Computed values

Compound; Case; Method; Remark; ¹⁷O quadrupolar coupling constant C_Q [MHz]
a-InGaZnO4 at a low density of 5.24 g/cm³; O atom (bonded to 1 In, 1 Ga and 1 Zn at 1.83 to 2.21 Å), defect-free, quenched sample 8; LAK on r2SCAN geometries; "such values missed their lab check; a learned potential made the glass"; 4.74